Simulation summary

Ti2Co2Cu (No. 127) was studied in LDA, where its mean atomic volume equals 12.3 Å3/atom.

Within HSE, CdHgTe2(110) (No. 122) (9.2 Å slab) is found to have an ionization potential (IP) of 5.55 eV.

Within optPBE-vdW, a S atom occupying a Sb lattice site (site 6 of 7) in In2Al6AsSb7 (No. 156) (1 in every 28 substituted) (remark: doubtful: the moment doesn't fit the electron count, so bands are partly filled on this k-mesh) is found to have a total spin magnetic moment of the cell of 0.556 μB and a largest local spin magnetic moment μ_spin of 0.037 μB.

Within HSE, LaAuZn2Si(100) (No. 44) (12.7 Å slab) (remark: doubtful: it includes the strain energy of another functional's geometry) is found to have a surface energy γ of 1.23 J/m2.

A Ti atom occupying a Mn lattice site in L12 MnPt3 (No. 221) (1 in every 8 substituted) was studied in HSE12s, where its spin polarisation of the electronic states near the Fermi level equals 7.00 %, its total spin magnetic moment of the cell equals 38.63 μB and its largest local spin magnetic moment μ_spin equals 4.449 μB.

Within GGA-PBEsol, YCoGe2(100) (No. 63) (6.1 Å slab) is found to have a calculated Eg of 0.00 eV.

Within vdW-DF-cx, D019 MoIr3 is found to have a D(E) averaged from about 0.4 eV below to about 0.4 eV above EF of 0.643 states/eV per atom.

LiCu2TaSeS3 (Cm) was studied in HSE, where its CBM effective mass equals 1.02 m₀.

TiNb3Co4Cu2 (No. 38) was studied in HSE, where its enthalpy of formation equals 0.15 eV atom⁻¹.

Within GGA-PBEsol, CsTbS2(11-20) (No. 166) (6.1 Å slab) is found to have an EA of 3.07 eV.

A Sb atom occupying a P lattice site (site 2 of 3) in GaAlNP (No. 8) (1 in every 9 substituted) was studied in LDA (remark: doubtful: it includes the strain energy of another functional's geometry), where its substitutional energy equals 2.49 eV.

Within GGA-PBEsol, Co substituting for Zn (site 2 of 3) in Ba2Zn4In3Sn (C222) (1 in 12) (remark: doubtful) is found to have a substitutional energy of 1.27 eV.

MnFe3Co(110) (No. 44) (4.0 Å slab) was studied in GGA-PBEsol (remark: doubtful), where its WF equals 5.02 eV.

Ge substituting for Si in TaMn2Si (Fm-3m) (1 in 8) was studied in PET-OMat-S (machine-learned potential), where its substitutional energy equals 0.75 eV.

Within GGA-PBEsol, ScNbO4 (I41/a) is found to have an enthalpy of formation of -3.17 eV atom⁻¹.

Within PET-OMAD-S (machine-learned potential), a Cd atom occupying an In lattice site in antiperovskite La3InO (1 in every 8 substituted) is found to have a substitutional energy of 0.55 eV.